With hybrid DFT (HSE06), we obtain for MgGa2SSe3 (space group P1, triclinic) ([001] axis strained by +2%, remaining dimensions unchanged) a mean distance to the nearest neighbour of 2.379 Å and a longest distance from Ga to its first shell of neighbours of 2.430 Å.
Calculations on a two-dimensional (2D) nanosheet of In2BrI with DFT (r2SCAN) yield a mean distance to the nearest neighbour of 3.049 Å, a height between the outermost atoms of 6.258 Å, a lattice constant a of 4.265 Å and a mean distance from the In site to its 7 nearest neighbours of 3.472 Å.
Calculations on C4H4N8O2 (space group P21/c, monoclinic) ([001] axis strained by +2.4%, remaining dimensions unchanged) with HSE06+D3 yield a mean distance to the nearest neighbour of 1.167 Å, a shortest distance from N to its first shell of neighbours of 1.020 Å and a longest distance from N to its first shell of neighbours of 1.408 Å.
Calculations on CrAsSe (space group Pca21, orthorhombic) (spiral order, spins rotating in 90° steps) with DFT (PBEsol) yield a mean distance to the nearest neighbour of 2.473 Å.